Task: estimate the LAK on r²SCAN geometries result for an In atom (bonded to 6 O; 3.83 Å from the defect) (the lower in coupling of 2 such) at an O vacancy holding one H (charge +1; as H on metal; the missing O was bonded to 2 In and 1 Zn; nearest metals Zn at 1.9 Å, In at 2.2 Å, In at 2.6 Å, Zn at 2.7 Å and In at 3.3 Å) in amorphous In-Zn oxide (In:Zn = 5:1) (remark: such values missed their lab check, which had only other elements; a learned potential made the glass; includes a lasting rearrangement of the glass; the sign means little, as η is near 1).
Answer: ¹¹⁵In quadrupole coupling C_Q (eQV_zz/h) 119 MHz